Computed values

| formula | system | theory | remark | electronic energy change of the reaction, ΔE [eV] | ΔG at 200 °C with each gas at 1 bar [eV] | ΔG at 300 °C with each gas at 1 bar [eV] | ΔG at 400 °C with each gas at 1 bar [eV] |
|---|---|---|---|---|---|---|---|
| reaction TaCl5(g) + 13/2 Si2Cl6(g) → TaSi2(s) + 11 SiCl4(g) | - | optB88-vdW//rev-vdW-DF2 | this method missed its lab check, putting depositions too far uphill | -0.97 | -2.76 | -3.08 | -3.38 |
| reaction Ir(EtCp)(chd)(g) + 9/4 (CH3)3CNH2(g) → Ir(s) + 79/8 C2H4(g) + 9/4 HCN(g) | chd: 1,3-cyclohexadiene | rev-vdW-DF2 | this method missed its lab check, putting depositions too far uphill | 10.43 | 2.36 | 0.87 | -0.60 |
| the reaction Ru(tmm)(CO)3(g) + 11 H2O(g) → Ru(s) + 7 CO2(g) + 14 H2(g) | tmm: trimethylenemethane | r2SCAN+rVV10//rev-vdW-DF2 | this method missed its lab check, putting depositions too far uphill | 4.73 | -2.12 | -3.04 | -4.00 |
| reaction 3 Ir(EtCp)(cod)(g) + 10 SiH3Cl(g) → Ir3Si5(s) + 3 cyclo[C(CHCH3)CHCHCHCH](g) + 3 CHCCCH(g) + 5 SiCl2(g) + 6 C2H2(g) + 51/2 H2(g) | cod: 1,5-cyclooctadiene | r2SCAN+rVV10//rev-vdW-DF2 | this method missed its lab check, putting depositions too far uphill | 37.02 | 12.74 | 8.51 | 4.21 |
| reaction Ni(dmap)2(g) + 2 SiH4(g) → NiSi2(s) + CH3N(CH3)CH2C(CH3)O(g) + CH3CHCH2(g) + CH3NCH2(g) + 4 H2(g) + H2O(g) | dmap: 1-dimethylamino-2-propoxide | RPBE//rev-vdW-DF2 | this method missed its lab check, putting depositions too far uphill | -0.81 | -5.00 | -5.78 | -6.58 |
| the reaction WO2Cl2(g) + 5/3 Si3H8(g) → WSi2(s) + SiCl2(g) + 2 SiO(g) + 20/3 H2(g) | - | optB88-vdW//rev-vdW-DF2 | this method missed its lab check, putting depositions too far uphill | 2.10 | -1.99 | -2.76 | -3.53 |
| the reaction Mo(CH2CHCH2)4(g) + 12 H2O2(g) → Mo(s) + 12 CO2(g) + 22 H2(g) | - | r2SCAN+rVV10//rev-vdW-DF2 | this method missed its lab check, putting depositions too far uphill | -30.51 | -46.66 | -49.16 | -51.69 |
| reaction Co(acac)2(g) + 2 SiH3CH3(g) → CoSi2(s) + 2 C2H4(g) + 2 C2H2(g) + 4 CO(g) + 7 H2(g) | acac: acetylacetonate | optB88-vdW//rev-vdW-DF2 | this method missed its lab check, putting depositions too far uphill | 11.11 | 1.73 | 0.08 | -1.57 |